## SrBeSbH (P3m1), +1.5% [0001] uniaxial strain
DFT (PBEsol) results
theoretical band gap: 1.4 eV

## KLiMg₂As₂ (P4mm)
rMGGAC results
theoretical band gap: 2.4 eV

## BiCuSeO (P4/nmm), +1.5% isotropic strain within the (001) plane
DFT (PBEsol) results
lowest optical phonon at the zone centre (negative if imaginary): 45.94 cm⁻¹

## Au2TiAl (P4/mmm)
DFT (r2SCAN) results
energy of formation: -0.4 eV/atom

## CuAuAl2S4 (I-4)
hybrid DFT (HSE06) results
theoretical band gap: 2.5 eV

## ScAgS₂ (C2)
DFT (PBEsol) results
energy of formation: -1.3 eV/atom

## YInO₃ (Pna2₁)
SCAN+rVV10 results
remark: doubtful: it includes the strain energy of another functional's geometry
energy of formation: -2.9 eV/atom

## CuGeSbTe (R3m)
WC results
density of states within about 0.2 eV of the Fermi level: 0.218 states/eV per atom
mean Fermi velocity: 5.052 10⁵ m/s

## Ba₂LaTaO₆ (R-3), -2.4% isotropic strain within the (10-10) plane
hybrid DFT (HSE06) results
remark: without LO-TO splitting
top optical phonon: 809 cm-1

## AlGaSe₅ (I-4), P = 2 GPa
PBEsol+D3(BJ) results
static permittivity: 22

## CuGa₃As₂Se₂ (P-4m2), P = 4.5 GPa
SCAN0 results
theoretical band gap: 2.2 eV

## Ru3PdAl4 (Im-3m)
RPA@r2SCAN results
energy of mixing from PdAl and RuAl in the Pm-3m structure: -48.90 meV/atom

## Ta₃PtN (Pm-3m)
DFT (r2SCAN) results
volume: 15 Å³/atom

## Ti4Ta4CrMo (P-1), -2.4% biaxial strain in the (001) plane
PET-MAD-S 1.6 (machine-learned potential) results
remark: without LO-TO splitting
top optical phonon: 267 cm-1

## Pt3Rh (P-6m2)
WC results
theoretical band gap: 0.0 eV

## PbMnBr2I2 (C2/m)
rVV10 results
remark: doubtful
hole mass (harmonic mean over directions): 0.580 m_e